* SrFeO3 (C2221): HSE06 hybrid DFT calculated direct gap E_g^dir 1.04 eV
* orthorhombic Cs2PdI2Cl2 (#65): HSE06 hybrid DFT calculated direct gap E_g^dir 2.16 eV, calculated E_gap with SO coupling 1.99 eV, calculated spin-orbit-corrected direct band-gap energy 1.99 eV
* orthorhombic Cs2LiYBi2 (#72): HSE06 hybrid DFT calculated direct gap E_g^dir 1.46 eV, calculated E_gap with SO coupling 1.21 eV, calculated spin-orbit-corrected direct band-gap energy 1.27 eV
* InTeI (P21/c): HSE06 hybrid DFT calculated direct gap E_g^dir 2.41 eV, calculated E_gap with SO coupling 2.10 eV, calculated spin-orbit-corrected direct band-gap energy 2.10 eV
* orthorhombic Sr2CuTeS5 (#36): HSE06 hybrid DFT calculated direct gap E_g^dir 1.14 eV, calculated E_gap with SO coupling 0.97 eV
* monoclinic Na3PaGe2Te6 (#12): HSE06 hybrid DFT calculated direct gap E_g^dir 1.71 eV, calculated E_gap with SO coupling 1.48 eV, calculated spin-orbit-corrected direct band-gap energy 1.56 eV
* monoclinic Rb3Y2PuTe6 (#12): HSE06 hybrid DFT calculated direct gap E_g^dir 2.11 eV
* tetragonal Cu(BF4)F (#85): HSE06 hybrid DFT calculated direct gap E_g^dir 4.98 eV